DFT results

Crystal, Space group, experiment, Functional, Heat of formation [eV per atom]
MgCu2SiSeS3, "Cm, monoclinic", -, r²SCAN, -0.8
MoTbO4F, "P21/c, monoclinic", -, HSE06, -2.9
HgMgSi2P4, "I-4, tetragonal", -, r²SCAN, -0.3
SrCa(O2)2, C2, -, r²SCAN, -2.1
GaCaGe, "P63/mmc, hexagonal", -, r²SCAN, -0.6
Al3Pt4La2, "Cmce, orthorhombic", -, r²SCAN, -1.2
SrZn2O3, Immm, -, r²SCAN, -2.1
Zn3BeS4, R3m, -, r2SCANh, -1.0
Au2O(SeO3)2, Pba2, -, rev-vdW-DF2, -0.5
alpha-calcium, -, -, r²SCAN, 0.0
RhV7, "Im-3m, cubic", -, r²SCAN, -0.2
Zn3V2O8, Cmce, -, r2SCAN+rVV10, -2.2
RuBa3O7, "P4/mbm, tetragonal", -, r²SCAN, -2.0
ullmannite-type NiSbSe, -, -, r2SCAN+rVV10, -0.3
AlGaTi2, "P4/mmm, tetragonal", -, r²SCAN, -0.5
Ni3S2 (trinickel disulfide), "R32, rhombohedral", "formation enthalpy -47.5 kcal/mol, or -0.412 eV/atom (298 K, H2-H2S equilibrium)", r²SCAN, -0.4
AgFeV2O7, P-1, -, r2SCAN+U, -1.9
NdPrSb, "I4/mmm, tetragonal", -, r²SCAN, -1.0
rhombohedral Sn2K2O3, "R-3m, rhombohedral", -, r2SCAN+rVV10, -1.6
YAgCs2Br6, "Fm-3m, cubic", -, HSE06, -1.8
In2GeS, "I-42d, tetragonal", -, HSEsol, -0.3
CsTe4, "P21/c, monoclinic", -, r²SCAN, -0.5
Cu2Sr4O7, "P21/c, monoclinic", -, r2SCAN+rVV10, -2.3
HfB12 (hafnium dodecaboride), "Fm-3m, cubic", -, r²SCAN, -0.2